Computed values

[r2SCAN] OsAsTe (P21/c), 189Os Mössbauer spectrum: quadrupole coupling (Os) = 8.29 mm/s, field gradient Vzz (Os) = 11.6 ×10²¹ V/m², field gradient's asymmetry (Os) = 0.69
[r2SCAN] La6PN4 (Cmcm): energy of formation = -1.45 eV per atom
[r2SCAN] Zr6IrN4 (Cmcm), 193Ir Mössbauer resonance: quadrupole splitting (Ir) = 5.67 mm/s, field gradient Vzz (Ir) = 35.2 ×10²¹ V/m², field gradient's asymmetry (Ir) = 0.51
[r2SCAN] Y5ScAl3 (P-62m): field gradient Vzz (Sc) = -0.61 ×10²¹ V/m², field gradient's asymmetry (Sc) = 0.00, quadrupole coupling size (Sc) = 3.23 MHz, highest NQR line (Sc) = 0.693 MHz
[r2SCAN with HSE06's shift] amorphous Se-Sb (31 at.% Sb, balance Se): calculated Tauc gap = 1.506 eV, refractive index at 1550 nm = 3.016
[r2SCAN+rVV10 with HSE06 band edges] R-3m GeSb2Te4(0001) on Fm-3m BaTe(100) (remark: this method missed its lab check): conduction offset (film less substrate) = -1.37 eV
[r2SCAN+rVV10 with HSE06 band edges] trigonal ThCu2P2(0001)/orthorhombic PbBr2(001) heterojunction (remark: this method missed its lab check): conduction offset (film less substrate) = -0.51 eV
[r2SCAN+rVV10] Sb(0001)/matlockite-structured LaOBr(001) stack: spacing = 3.51 Å
[r2SCAN+SOC] VCrIr6 (P-6m2): magnetic anisotropy constant = 4.11 MJ/m³, magnetic anisotropy energy = 2.8 meV per magnetic atom
[r2SCAN+SOC] YAgO2 (P63/mmc), conduction electrons: highest power factor over relaxation time (900 K) = 18 ×10¹⁰ W/(m K² s)
[HSE06+SOC] ZnS (P3m1), conduction electrons: highest power factor over relaxation time (300 K) = 1.5 ×10¹⁰ W/(m K² s), highest power factor over relaxation time (600 K) = 4.7 ×10¹⁰ W/(m K² s), highest power factor over relaxation time (900 K) = 8.4 ×10¹⁰ W/(m K² s)
[r2SCAN] Nb14WFe (P4/mmm): Curie temperature = 253 K, mean field temperature = 314 K, Curie Weiss temperature = 314 K, magnon bandwidth = 139 meV
[r2SCAN with HSE06 band edges] ilmenite-type MgSiO3, Ni replacing Mg (Ni_Mg), in the growth limit that most favours this defect: formation energy with Fermi level at valence band top (charge 0) = 0.01 eV
[r2SCAN] Cr6FeRh5 (Immm): energy above hull = 55 meV/atom
[r2SCAN+rVV10 with HSE06 band edges] AgCuCdSnSe4 (I-4), Gd replacing Cd (Gd_Cd), in the growth limit that most favours this defect: formation energy with Fermi level in mid gap = 1.23 eV
[r2SCAN] BaAgPdF6 (P1): rms displacement at 298 K (Pd, a) = 0.110 Å, rms displacement at 298 K (Pd, b) = 0.089 Å, rms displacement at 298 K (Pd, c) = 0.090 Å, rms displacement at 298 K (F, a) = 0.144 Å, rms displacement at 298 K (F, b) = 0.133 Å, rms displacement at 298 K (F, c) = 0.132 Å
[r2SCAN+rVV10] SrAuScTe3 (Cmcm): quadrupole coupling size (Au) = 87.8 MHz, highest NQR line (Au) = 46.0 MHz
[r2SCAN] CoIrSe6 (P-1): field gradient Vzz (Ir) = 8.50 ×10²¹ V/m², field gradient's asymmetry (Ir) = 0.72, quadrupole coupling size (Ir) = 168 MHz, highest NQR line (Ir) = 90.8 MHz
[r2SCAN with HSE06 band edges] Li4WO5 (P-1), Ta replacing W (Ta_W), in the growth limit that most favours this defect: formation energy with Fermi level at valence band top (charge 0) = 1.21 eV, formation energy with Fermi level at valence band top (charge -1) = 2.71 eV
[r2SCAN+SOC] La2CrC2 (P42/mnm): magnetic anisotropy constant = 0.41 MJ/m³, magnetic anisotropy energy = 0.22 meV per magnetic atom
[r2SCAN] Nb6FeIn (Pm-3): Neel temperature = 232 K, mean field temperature = 343 K
[r2SCAN+SOC] Mo2CrGe (P42/mmc): magnetic anisotropy constant = -0.22 MJ/m³, magnetic anisotropy energy = -0.079 meV per magnetic atom
[r2SCAN] NiPd12Au6 (R-3): quadrupole coupling size (Au) = 15.0 MHz, highest NQR line (Au) = 7.61 MHz
[r2SCAN] K3Tm(PO4)2 (P21/m), at 300 K: four phonon percent of heat carrying phonons scattering = 9